{"compound": "TaNbVW", "system": "slab cut parallel to the (110) plane, roughly 11 angstroms thick", "method": "DFT-PBEsol", "lattice constant a [Å]": 4.487, "lattice constant b [Å]": 6.345, "mean distance to the nearest neighbour [Å]": 2.690, "height between the outermost atoms [Å]": 8.907}